Simulation summary

1. SnHfSi2O8 in P2/m, Pm order with 67% unlike pairs: PBEsol (remark: doubtful: a label or description may not fit the structure that was computed) energy relative to the Pm order with 22% unlike pairs 0.411 meV/atom
2. Ge₄SSe₂Te in Pm, Pm-ordered, unlike-pair fraction 67%: PBE+D2 (remark: doubtful: it includes the strain energy of another functional's geometry) energy relative to the Pm order with 22% unlike pairs -0.585 meV/atom